Calculated properties

- HgWO$_4$ [#15]: r²SCAN second-order elastic constant C$_{46}$ -10.0 GPa
- Ni3Pt [Pnma]: r²SCAN N(E$_F$) including spin-orbit coupling 0.78 per eV per atom, SOC-corrected cohesive energy 4.77 eV atom⁻¹